Compound, Space group, Case, observed, Method, Result
ZnO (zinc monoxide), -, -, "a = 3.249, c = 5.205 Å (hexagonal)", DFT-PBE, lattice constant a 3.287 angstrom; unit cell dimension c 5.306 angstrom
TaTeF2, P4/mmm, "Sb substituting for Te, 1 in 8", -, DFT-PBEsol, lattice constant a 4.045 angstrom; unit cell dimension c 5.341 angstrom; average of the 2 shortest interatomic distances from the doping site 2.690 angstrom; relative change in volume per atom -0.237 %
Cd2SeTe, P-4m2, "As_Te defect, under -2.4% of biaxial strain in the (001) plane, 1 in 8", -, DFT-PBEsol, lattice constant a 4.351 angstrom; unit cell dimension c 6.424 angstrom; average of the 4 shortest interatomic distances from the doping site 2.572 angstrom; relative change in volume per atom -0.823 %
Hf3Zr2C5, R-3m, -, -, DFT-PBE, lattice constant a 3.304 angstrom; unit cell dimension c 40.47 angstrom
Mg4SSeTe2, Pm, -, -, DFT-PBEsol, lattice constant a 6.987 angstrom; lattice parameter b 4.348 angstrom; unit cell dimension c 7.502 angstrom; D_calc 3.377 g/cm³; avg. NN distance r_NN 2.568 angstrom; lattice parameter β (conventional cell) 90.09 degrees
GaAlAsSb, R3m, -, -, DFT-PBEsol, lattice constant a 4.189 angstrom; unit cell dimension c 20.52 angstrom; D_calc 4.688 g/cm³; avg. NN distance r_NN 2.516 angstrom; minimum nearest-neighbour distance 2.461 angstrom
TiSSe, P63mc, -, -, PBE+D3(BJ), lattice constant a 3.416 angstrom; unit cell dimension c 11.68 angstrom; D_calc 4.468 g/cm³; avg. NN distance r_NN 2.450 angstrom; mean layer spacing 5.842 angstrom
ZrTi2N3, I4/mmm, "V substituting for Ti, 1 in 10", -, DFT-PBE, lattice constant a 3.105 angstrom; unit cell dimension c 13.13 angstrom; average of the 6 shortest interatomic distances from the doping site 2.191 angstrom; relative change in volume per atom -0.361 %